First-principles data

With r2SCAN+D3(BJ)+SOC, we obtain for the V_Pd^0 defect (site 3 of 5) in ZrPd14Bi [#123] (32-atom cell, μi = μi(pure element)) (remark: doubtful: it includes the strain energy of another functional's geometry) an energy of formation of 1.88 eV.
Calculations on the Lu_i^0 defect in Lu2ZnO4 [#12] (28-atom cell, μi = μi(pure element)) with r2SCAN+D3(BJ) yield an energy of formation of -1.23 eV.
With LDA, we obtain for the H_i^0 defect in Ba5InAl5 [#187] (33-atom cell, μi = μi(pure element)) (remark: doubtful: it includes the strain energy of another functional's geometry) an energy of formation of -0.74 eV.
With r2SCAN+D3(BJ)-ATM+SOC, we obtain for the Nb_Ru^0 defect (next to 1 Nb, 3 Ta and 4 Ti) in Ti3Ta2NbRu6 [#164] (36-atom cell, μi = μi(pure element)) an energy of formation of 0.00 eV.